First-principles data

reconstructed amorphous SiO2 with free OH after addition of HCl at 2.8 per nm², recoil ejection of HCl from the surface, HCl launched outward along the normal with 0.7143 eV, all its atoms at one velocity, no covalent anchoring, Cl sitting 1.35 Å lower than the highest atom, cell area 1.45 nm², 0 K, one run by r²SCAN molecular dynamics (remark: a learned potential made the glass) => force pulling the HCl fragment back toward the surface at 230.8 fs 0.11 eV/Å, force pulling the HCl fragment back toward the surface at 278.8 fs 0.10 eV/Å, force pulling the HCl fragment back toward the surface at 334.3 fs 0.07 eV/Å